{"compound": "V_Ga close to the interface of Al2O3 on the Ga-terminated (001) face of GaAs", "system": "GaAs side of interface 1 (upper cation-terminated (001) face, against Al2O3), 0.8 Å deep, coordinated by 2 As + 2 O", "method": "HSE06", "remark": "one site in one model; a metastable level; includes a wider rearrangement of the stack; not converged with the cell's size; this method missed its lab check; includes rebonding", "defect level above the GaAs VBM for a change of charge from +1 to 0 with atoms frozen in the initial-state geometry [eV]": 1.08, "energy gained by relaxing the defect in charge state 0 from the geometry of charge state +1 [eV]": 0.52, "offset ΔQ of the potential energy minima in the configuration coordinate diagram, +1/0 [amu^½ Å]": 20.4}